* trigonal Ba₃Rh₂BiO₉ (P-3m1), neutral Va_O (next to 1 Rh), supercell of 30 atoms: optB88-vdW net spin magnetic moment per cell 3.999 μ_B, maximum site-projected spin moment 0.759 μ_B
* monoclinic ordered K₀.₄Li₀.₆Br (C2/m), neutral Va_Br (site 3 of 3), supercell of 30 atoms: r²SCAN (remark: doubtful: the cell's symmetry or starting geometry may have kept it from a lower structure) net spin magnetic moment per cell 1 μ_B, maximum site-projected spin moment 0.012 μ_B
* cubic Mn₂CoAl (F-43m), Na_Mn (next to 4 Co and 4 Mn), site fraction 1/16: r2SCAN+rVV10 (remark: doubtful: the moment doesn't fit the electron count, so bands are partly filled on this k-mesh) net spin magnetic moment per cell 59.63 μ_B, maximum site-projected spin moment 3.670 μ_B
* cubic TiAuAl (F-43m), Sc_Ti, site fraction 1/8: SCAN+rVV10 net spin magnetic moment per cell 1 μ_B, maximum site-projected spin moment 0.117 μ_B
* AgTaO3 (R-3c), neutral Ta vacancy, 40-atom cell: PBEsol net spin magnetic moment per cell 0.999 μ_B, maximum site-projected spin moment 0.312 μ_B
* MgSc5Zn4 (P4/mmm), Ti substituting for Sc (site 3 of 3), 1 in 20: r²SCAN (remark: doubtful) net spin magnetic moment per cell 2.032 μ_B
* cubic yttrium(III) oxide, Ru_Y (site 1 of 2), site fraction 1/16: r²SCAN net spin magnetic moment per cell 1 μ_B, maximum site-projected spin moment 0.745 μ_B
* HfPt2S3Se3, N substituting for S (site 2 of 3) in a sheet, 1 in 9: r²SCAN net spin magnetic moment per cell 1 μ_B
* YSc4N5 (R-3m), C substituting for N (site 1 of 3), 1 in 15: r²SCAN (remark: doubtful: the moment doesn't fit the electron count, so bands are partly filled on this k-mesh) net spin magnetic moment per cell 0.816 μ_B, maximum site-projected spin moment 0.240 μ_B
* triclinic CuZn₃InS₅ (P1), Si_In (site 1 of 2), site fraction 1/4: r²SCAN net spin magnetic moment per cell 1 μ_B, maximum site-projected spin moment 0.247 μ_B
* orthorhombic Cs₂Te₃ (Immm), Sb_Te (4-fold site), site fraction 1/21: HSE06 net spin magnetic moment per cell 1 μ_B, maximum site-projected spin moment 0.398 μ_B
* Ti4CoAg (P4/mmm), neutral Ag-on-Co antisite, 24-atom cell: r²SCAN (remark: doubtful) net spin magnetic moment per cell 2.243 μ_B
* Fe3Ge (Fm-3m): r²SCAN (remark: doubtful) net spin magnetic moment per cell 28.32 μ_B
* tetragonal ZrGe₅N₈ (I-4), neutral Va_Ge (site 1 of 2), supercell of 28 atoms: PBEsol net spin magnetic moment per cell 4 μ_B, maximum site-projected spin moment 0.611 μ_B
* Rb2Ag2ZrSe2Te2 (C2), neutral Te-on-Ag antisite (site 2 of 2), 36-atom cell: r²SCAN net spin magnetic moment per cell 1 μ_B, maximum site-projected spin moment 0.157 μ_B
* monoclinic ordered GeS₀.₃₇₅Se₀.₃₇₅Te₀.₂₅ (Cm), Al_Ge (site 2 of 6), site fraction 1/16: rVV10 net spin magnetic moment per cell 1 μ_B, maximum site-projected spin moment 0.221 μ_B
* hexagonal SrAl₂As₂ (P6₃/mmc), neutral Va_As, supercell of 40 atoms: LDA (remark: doubtful: the moment doesn't fit the electron count, so bands are partly filled on this k-mesh) net spin magnetic moment per cell 0.538 μ_B, maximum site-projected spin moment 0.025 μ_B
* orthorhombic magnesium germanium nitride (Pna2₁), Pd_Ge, site fraction 1/8: TM net spin magnetic moment per cell 2 μ_B, maximum site-projected spin moment 0.774 μ_B
* Ba3P2O8 (R-3m), Sc substituting for Ba (6-fold site), 16.7% Sc: HSE06 net spin magnetic moment per cell 1 μ_B
* LiNbO3-type magnesium titanium trioxide (R3c), Mn_Ti, site fraction 1/8: r2SCAN-L net spin magnetic moment per cell 3 μ_B, maximum site-projected spin moment 2.656 μ_B
* Pt3Al (I4/mcm), Fe substituting for Al, 1 in 8: HSE06 (remark: doubtful) net spin magnetic moment per cell 5.069 μ_B
* SiC (P3m1), Nb substituting for Si (site 3 of 5), 1 in 35: r²SCAN net spin magnetic moment per cell 1 μ_B, maximum site-projected spin moment 0.430 μ_B
* CaTa4O11 (P6322), P substituting for O (site 3 of 3), 1 in 22: r2SCAN+D3(BJ) net spin magnetic moment per cell 1 μ_B, maximum site-projected spin moment 0.533 μ_B
* rhombohedral TlFeF₆ (R-3), neutral Fᵢ, supercell of 32 atoms: PBEsol net spin magnetic moment per cell 19 μ_B, maximum site-projected spin moment 3.668 μ_B
* Ca2CrTaO6 (C2/m), neutral Ca vacancy, 40-atom cell: r²SCAN (remark: not the ground state) net spin magnetic moment per cell 10 μ_B, maximum site-projected spin moment 2.235 μ_B
* orthorhombic MnAlSi (Pnma), neutral Va_Si, supercell of 24 atoms: PBEsol net spin magnetic moment per cell 3.999 μ_B, maximum site-projected spin moment 0.849 μ_B
* hexagonal RuIr₃Co₃ (P6₃/m), Pd_Ru, site fraction 1/4: PBEsol (remark: doubtful) net spin magnetic moment per cell 16.71 μ_B
* monoclinic ordered Hg₀.₁₂₅Zn₀.₈₇₅Se (Pm), Sb_Se (site 3 of 8), site fraction 1/16: PBEsol (remark: doubtful) net spin magnetic moment per cell 0.333 μ_B, maximum site-projected spin moment 0.067 μ_B
* orthorhombic Sr₂SiS₄ (Ama2), neutral Liᵢ, supercell of 28 atoms: r2SCAN+D3(BJ)-ATM net spin magnetic moment per cell 1 μ_B, maximum site-projected spin moment 0.083 μ_B
* rhombohedral NaBa₃SbO₆ (R-3c), neutral Na_Ba, supercell of 44 atoms: LAK net spin magnetic moment per cell 1 μ_B, maximum site-projected spin moment 0.061 μ_B
* orthorhombic TaVO₅ (Pnma), Br_O (site 1 of 4), site fraction 1/20: LDA+U net spin magnetic moment per cell 1 μ_B, maximum site-projected spin moment 0.779 μ_B
* tetragonal Cu₂MnSiS₄ (I-42m), neutral Va_Mn, supercell of 32 atoms: r2SCAN+rVV10 net spin magnetic moment per cell 13 μ_B, maximum site-projected spin moment 4.308 μ_B